formula & case & functional & remark & result \\
\hline
a shorted capacitor of tetragonal (P4mm) BaTiO3 (001) between RuO2-ended SrRuO3(001) electrodes & 25 cation planes thick, ending in BaO, cubic perovskite SrRuO3 strained to fit the film, abrupt single-domain model & spin-polarized r2SCAN+rVV10 on geometries relaxed without spin & the same calculation in r2SCAN+rVV10 missed its lab check; sensitive to spin; a band edge is near the Fermi level in r2SCAN+rVV10, so carriers may spill into the film; includes any change in the interface's bonding & n-type Schottky barrier for P away from the electrode relative to P toward it 0.85 eV \\
the reaction BBr* → B* + Br* on W(110) & - & optB88-vdW//rev-vdW-DF2 & not checked against measurements & reaction energy at infinite separation of the adsorbed species -0.71 eV \\
ligand-exchange pathway from WCl$_{5}$ + SiH$_{2}$Cl$_{2}$ to WHCl$_{4}$ + SiHCl$_{3}$ in the gas phase & - & r2SCAN-D4//ωB97X-D3(BJ) & not checked against measurements; strong spin-orbit coupling is left out & activation enthalpy at 298 K relative to the separated reactants on the doublet surface 53.4 kJ/mol \\
first transition state for Si-O bond cleavage by H$_{3}$PO$_{4}$ with H$_{3}$O⁺ in the SiO$_{2}$ cluster model Si(OH)$_{2}$F-OSi(OH)$_{3}$ in water & 3 further explicit waters, etchant at 1 mol/L, its parts already together, associative path; at this point: Si-O forms & ωB97M-V/SMD//B3LYP-D4 & - & bond order (Wiberg) of the Si–O linkage to the departing fragment 0.73; IAO charge on the central Si atom 1.98 e; leaving-oxygen IAO charge -1.01 e; WBI(Si–O, forming) 0.22 \\
gaseous S2Cl2 & name: disulfur dichloride & CCSD(T)//ωB97X-D3(BJ) & - & vertical IP 10.00 eV; AIE 9.40 eV; adiabatic electron affinity E$_{ea}$ 2.04 eV \\
InGaZnO$_{4}$ in the amorphous state & O atom (bonded to 3 In and 1 Ga; 3.47 Å from the defect) at an O vacancy holding two H (charge +2; as one H on metal and a hydroxyl; the missing O was bonded to 2 In, 1 Ga and 1 Zn; nearest metals In at 2.0 Å, Zn at 2.1 Å, Ga at 2.3 Å, In at 2.8 Å and Zn at 3.2 Å) & r²SCAN & not checked against measurements; a learned potential made the glass; without the cell's charged background, about 0.2 eV higher per unit of positive charge; with the core hole its sign may differ & O 1s binding energy shift in the initial-state approximation, relative to the O mean in the pristine film -0.04 eV; initial-state ΔBE(O 1s) vs. the same atom without the defect 0.10 eV \\
the reaction Ti(cyclo[CCHCHCHCHCH])(C6H6)* → Ti(C6H6)* + cyclo[CCHCHCHCHCH]* on Al-terminated γ-TiAl(110) & - & r2SCAN+rVV10//rev-vdW-DF2 & the same calculation in rev-vdW-DF2 missed its lab check; the program warned about an electronic state; the slab's lower magnetic state isn't used & activation energy from the adsorbed reactant 0.22 eV \\
wurtzite ZnO(0001) surface hydroxylated with 5.6 OH/nm² at bridging sites & reaction aniline → NHPh* + H* (by N-H scission), 1.08 nm² of surface per supercell & r2SCAN+rVV10 & the polar slab has an unscreened field & H–O bond length of the newly formed bond in the product 1.04 angstrom; N–Zn bond length of the newly formed bond in the product 2.05 angstrom \\